Y2La2GePTe2 (space group Cmmm) (1 + 1 superlattice) was studied in DFT (r2SCAN), where its average distance from Y to its 6 nearest neighbors equals 3.091 Å.